DFT results

N-decorated Σ17 [001](530) symmetric tilt GB of bcc-W, interstitial solute, N/A = 3.42 nm⁻²
functional: LAK + Landauer transport
remark: the same calculation in r2SCAN missed its lab check on pure metals' clean boundaries; the solute changed the boundary's structure; the functionals differ widely on the added resistance; may not be converged
solute contribution to the specific grain boundary resistance: -0.1 fΩ m²
resistance-area product: 1.67 fΩ m²
electron reflection coefficient R (mean): 55.1 %
area-normalized Landauer conductance: 0.3294 ×10¹⁵ S/m²